crystal; symmetry; case; theory; result; experiment
BiAu₃O₆; Cmmm; on the lattice of Cu3BiO6; r2SCAN meta-GGA; "average distance from each atom to its closest neighbor 1.949 Å; mean distance between the Au site and its first-shell neighbors 1.992 Å"; -
Ga₂AlMn₃Sc₆C₃; C2/m; -2.4% uniaxial strain along [100]; r2SCAN meta-GGA; V/N 15 Å3/atom; -
Ni₁₅Fe₄Mn; P4/mmm; -; MEAM (force field); "stiffness matrix element C44 105.7 GPa; Poisson's ratio (Voigt–Reuss–Hill average) 0.290; polycrystalline longitudinal sound velocity 5.943 km s⁻¹; shear sound speed (polycrystalline) 3.232 km s⁻¹; Debye characteristic temperature from elastic data 479.2 K"; -
Pd₄Zr₃As₄; I4̄2m; -; PET-MAD-S 1.6 (machine-learned potential); V/N 20 Å3/atom; -
Bi₂S₃; P2₁/m; -; HSE06 hybrid DFT; computed energy band gap 1.8 eV; Bi2S3 (Pnma): band gap = 1.3 eV (298 K)
Y₂S₂Te; I4/mmm; -; GGA-PBEsol; "lowest zone-center optical phonon frequency (negative if imaginary) -45.82 cm-1; energy at which optical absorption first reaches 10 per micrometre 1.554 eV; reflectivity at 589 nm 32.28 %; n(589 nm) 3.542; k at 589 nm 0.540; n(193 nm) 1.555"; -
Zn₂Ni₃Pt₃; Pmmm; -; r2SCAN meta-GGA; "polycrystalline longitudinal sound velocity 4.651 km s⁻¹; shear sound speed (polycrystalline) 2.305 km s⁻¹; Debye characteristic temperature from elastic data 327.0 K"; -
AgYSSe; P2₁; at 2 GPa; HSE06 hybrid DFT; computed energy band gap 1.9 eV; -